First-principles data

O interstitial near the m-HfO$_2$(001)/a-SiO$_2$ interface, 0.1 Å into the monoclinic HfO2 from interface 1, bonded to 1 O at charge +2, bonded to 2 Si at charge -2, Fermi level at the VBM of monoclinic HfO2, against O2 molecules
functional: DFT-r2SCAN
remark: one site in one model; includes a wider rearrangement of the stack; the defect moves or rebonds away from this site; not converged with the cell's size; its depth differs with its charge; not checked against measurements
formation energy (charge +2): -1.27 eV

amorphous SiO$_2$ with a surface F coverage of 4.1 nm⁻², etch step (*O)3SiF + CF2(g) → (*O)2SiF-CF2-*O (CF2 inserting into the Si-O back bond), Si centre, initial bonds to F/O/O/O of 1.56/1.61/1.62/1.64 Å, 1.62 Å bond ruptured, surface supercell of 1.45 nm²
functional: r2SCAN+rVV10
remark: one patch of a glass that a learned potential made; one site of one small amorphous model; the surface is metastable, as it has a lower form
zero-point correction to the activation barrier (from the adsorbed state): 0.03 eV
zero-point correction to the transition-state energy (relative to the separated reactants): 0.07 eV
zero-point correction to the adsorption energy before reaction: 0.03 eV
zero-point correction to the reaction energy (from the separated reactants to the product): 0.11 eV

hydroxyl-terminated monoclinic HfO$_2$($\bar{1}$11) with 2.3 terminal and 2.3 bridged OH per nm², band of the skeletal bend at CH bonded to two C and Ru (mixed with the antisymmetric Ru-C stretch of CH bonded to two C and Ru; 2 modes per cell) at the reacting site after the step O-H* + RuCp2 → O-Ru(C5H5)* + CpH, computational cell 1.3 nm² in area
functional: DFT-PBEsol
remark: such values missed their lab check in r2SCAN+rVV10; the product may have lower forms
harmonic wavenumber (intensity-weighted mean): 586 cm-1

bare Ge(100) slab with p(2×2) dimer buckling, Al atom (bonded to 2 C and Cl, and to Ge of the surface) of intact adsorbed AlMe2Cl, adsorbed at an areal density of 0.78/nm²
functional: PBEsol ΔSCF on r2SCAN+rVV10 geometries
remark: not checked against measurements; at best metastable, as a reacted form is lower
core-level Al 2p3/2 binding-energy shift (relative to Al bonded to 2 C and Cl in gaseous AlMe2Cl): -2.78 eV

amorphous Ga-Zn-O with Ga:Zn = 1:1, O atom (neighbours Ga at 1.81 Å (which has 4 O), Zn at 1.85 Å (4 O), Zn at 1.91 Å (4 O)), quenched structure 8, no defects, broadening of 1 eV, energy axis shifted so the ZnO peak matches experiment
functional: LAK with a full core hole on r2SCAN geometries
remark: such values missed their lab check; a learned potential made the glass
onset of the O K-edge absorption (where the cross-section reaches 0.25 Mb): 532.22 eV
centroid of the O K-edge absorption (over 528 to 548 eV): 538.90 eV
peak energy of the O K-edge absorption (1st of 3 peaks): 535.7 eV
peak energy of the O K-edge absorption (2nd of 3 peaks): 540.6 eV
peak energy of the O K-edge absorption (3rd of 3 peaks): 543.4 eV

ZnO, Ag–H complex (Ag$_{\mathrm{Zn}}$–H$_{\mathrm{i}}$), charge +1, spin 1/2, about Cs symmetry, nucleus: Zn with 4 O at 1.96 to 2.01 Å, 3.76 Å from the atom with the most spin
functional: DD-PBE0 on HSE06 geometries
remark: sensitive to the k-mesh; the isotropic part lacks core polarization
isotropic ⁶⁷Zn hyperfine coupling a: -4.54 MHz
axial ⁶⁷Zn hyperfine coupling b (A∥ = a + 2b): 1.26 MHz

monoclinic ZrO$_2$ (No. 14), Tc substituting for Zr (Tc$_{\mathrm{Zr}}$), charge +1, spin 1, about C1 symmetry, nucleus: Tc with 7 O at 1.92 to 2.17 Å, part of the defect and with the most spin
functional: DD-PBE0 on HSE06 geometries
remark: not checked against measurements
quadrupole coupling eQVzz/h of ⁹⁹Tc: -27.7 MHz

Hf(NMe2)4 adsorbed on bare 4H-SiC(11-20), adsorbed without dissociation, 0.93/nm²
functional: r2SCAN+rVV10
remark: partly dissociated, with a bond stretched by over 18%
deformation energy of the surface: 1.19 eV
deformation energy of the adsorbate: 3.77 eV
interaction energy of the deformed adsorbate and surface: -10.49 eV
nonlocal dispersion term of the adsorption energy: -1.19 eV

bare bixbyite Sc2O3(111), reaction Sc(CF3COO)* + CF3COOH(g) → Sc(CF3COO)2* + H* (on O) at a top Sc atom (originally bonded to 5 O), 1.67 nm² cell
functional: HSE06-D3(BJ)//r2SCAN+rVV10
remark: not checked against measurements; a state may be metastable
reaction energy of the ligand's uptake: -1.40 eV

the reaction SiH4* → SiH3* + H* on Ru(0001) precovered with 6.9 Cl per nm², 1.02 nm² cell
functional: r2SCAN+rVV10//rev-vdW-DF2
remark: the same calculation in rev-vdW-DF2 missed its lab check on clean surfaces' barriers
reverse activation barrier from the separately adsorbed products: 0.52 eV

gaseous triplet Pt(PH2)F5
functional: ωB97X-D3(BJ)
remark: a species has a lower, rearranged form; a species is a high-lying triplet, not what would really form
dipole moment: 8.69 D

an extra Sb atom in phosphosilicate glass with one P to eight Si, charge +1, Fermi level at mid-gap, mean over cells' lowest sites
functional: HSE06 on r2SCAN geometries
remark: not checked against measurements; the glass is a bond-switching model
solution energy (against a free Sb atom): 0.07 eV

Ta–O bond cleavage in TaO(OH)$_2$-OTaO(OH)$_2$ (a cluster model of Ta$_2$O$_5$) by HF$_2$⁻ in aqueous solution, 3 extra explicit H2O, [etchant] = 1 M, incoming ligand coordinates to the metal first
functional: r2SCAN-D4/SMD//B3LYP-D4
remark: this method missed its lab check; includes the metal's uptake of water; the metal may hold too few waters; forms with a further bridge, which can be much lower, were left out
Gibbs energy of the third intermediate relative to the separated reactants (with the bond whole and a new group other than water on the metal, 25 °C): -155.3 kJ/mol
Gibbs energy of the fourth transition state relative to the separated reactants (2 H transfers, 25 °C): -112.1 kJ/mol
Gibbs energy of the fourth intermediate relative to the separated reactants (with the bond whole and a new group other than water on the metal, 25 °C): -129.4 kJ/mol
Gibbs energy of the fifth transition state relative to the separated reactants (Ta-O breaks, 25 °C): -94.5 kJ/mol
Gibbs energy of the product complex relative to the separated reactants (25 °C): -130.4 kJ/mol

self-trapped holes (a peroxide at charge +2) in amorphous In-Ga-Zn oxide (In:Ga:Zn = 5:1:3), on atoms within a few Å of an O site at the valence band maximum, originally bonded to Zn at 1.89 Å, In at 2.07 Å, In at 2.24 Å and In at 2.24 Å, Fermi level at the CBM, relative to the perfect film
functional: DFT-r2SCAN
remark: a learned potential made the glass; not checked against measurements, and a related check on crystals missed; one site in one model; the holes would rather be in the valence band
formation energy (charge +2): 2.11 eV

ordered Hf$_{0.5}$Zr$_{0.5}$O$_2$ (No. 7), C–Si complex (C$_{\mathrm{O}}$–Si$_{\mathrm{Hf}}$), polar orthorhombic phase, Hf and Zr in alternate (001) planes, charge +1, spin 1/2, on the O site with 2 Hf and 1 Zr at a mean 2.11 Å, about C1 symmetry, nucleus: Zr with 7 O at 2.02 to 2.87 Å and 1 C at 2.45 Å, 2.45 Å from the atom with the most spin
functional: PBEsol on HSE06 geometries
remark: the isotropic part lacks core polarization
axial ⁹¹Zr hyperfine coupling b (A∥ = a + 2b): 0.52 MHz

NiCl2 adsorbed on Al-terminated Ni2Al3(10-11)
functional: detailed balance with unit sticking on RPBE//rev-vdW-DF2
remark: the same calculation in rev-vdW-DF2 missed its lab check on binding energies
log10 of the desorption rate constant in s⁻¹ (200 °C): -31.0
log10 of the desorption rate constant in s⁻¹ (300 °C): -22.7
log10 of the desorption rate constant in s⁻¹ (400 °C): -16.9